Calculated properties

TiVNi6 [P-6m2] was studied in DFT-r2SCAN, where its d ln M/d ln V equals 2.30 and its bulk modulus (K) equals 222 GPa.

Within DFT-r2SCAN, the niobium cobalt boride NbCoB [P-62m, no. 189] is found to have a d ln M/d ln V of 1.41 and a bulk modulus (K) of 263 GPa.

Within DFT-r2SCAN, Ni3Pd5 [P4/mmm] is found to have a d ln M/d ln V of 0.28 and a bulk modulus (K) of 187 GPa.

the yttrium scandium zinc carbide YSc2ZnC [P4/mmm, no. 123] was studied in DFT-r2SCAN, where its d ln M/d ln V equals -2.28 and its bulk modulus (K) equals 90.0 GPa.

the titanium cobalt boride Ti2Co6B [Fm-3m, no. 225] was studied in DFT-r2SCAN, where its d ln M/d ln V equals 1.68 and its bulk modulus (K) equals 229 GPa.

Al2FeMnRh2Ti2 [P-4m2, no. 115] was studied in DFT-r2SCAN, where its d ln M/d ln V equals 5.95 and its bulk modulus (K) equals 177 GPa.

Within DFT-r2SCAN, Nb5Cr4Fe intermetallic [P4/mmm, no. 123] is found to have a d ln M/d ln V of 3.63 and a bulk modulus (K) of 183 GPa.

the manganese vanadium selenide MnVSe4 [C2/m, no. 12] was studied in r2SCAN+rVV10, where its d ln M/d ln V equals 0.33 and its bulk modulus (K) equals 36.3 GPa.

Ti6CoSn2 intermetallic [P-62m, no. 189] was studied in DFT-r2SCAN, where its d ln M/d ln V equals 3.07 and its bulk modulus (K) equals 118 GPa.

Within DFT-r2SCAN, Mn7Pd9 [I4/mmm] is found to have a d ln M/d ln V of 0.38 and a bulk modulus (K) of 145 GPa.

Within DFT-r2SCAN, half-Heusler NbCoSb [F-43m] is found to have a d ln M/d ln V of 0.73 and a bulk modulus (K) of 166 GPa.

Within DFT-r2SCAN, the strontium cobalt phosphide SrCo3P2 [C2/m, no. 12] is found to have a d ln M/d ln V of 0.28 and a bulk modulus (K) of 86.8 GPa.

Within DFT-r2SCAN, La3Ag [P4/mmm] is found to have a d ln M/d ln V of 6.79 and a bulk modulus (K) of 28.1 GPa.

Within DFT-r2SCAN, the silver iridium oxide Ag2IrO4 [C2/m, no. 12] is found to have a d ln M/d ln V of 1.42 and a bulk modulus (K) of 105 GPa.

Within DFT-r2SCAN, the lanthanum copper oxide LaCu3O4 [Pm-3n, no. 223] is found to have a d ln M/d ln V of 0.39 and a bulk modulus (K) of 164 GPa.

Within DFT-r2SCAN, La2Co3IrSi4 [P-4m2] is found to have a d ln M/d ln V of 2.85 and a bulk modulus (K) of 121 GPa.